Calculated properties

[HISS] Zr4InGeN2 [P-6m2, No. 187]: mean density of states in a window of roughly ±0.4 eV centred on E_F = 0.344 states/eV per atom
[B3LYP] ordered GeMgSe0.5STe0.5 [Cm, No. 8]: optical transition energy (median) = 4.316 eV
[TASK] TiMo3 [Cmmm, No. 65], (010) facet, 4.5 Å film (remark: doubtful): mean density of states in a window of roughly ±0.2 eV centred on E_F = 1.121 states/eV per atom
[r²SCAN] ordered PbSe0.375Te0.625 [P2/m, No. 10], neutral vacancy on the tellurium sublattice (site 1 of 3), 32-atom cell: average outward relaxation of the first-neighbor shell around the defect = -0.110 angstrom, maximum atomic displacement in the host lattice = 0.400 angstrom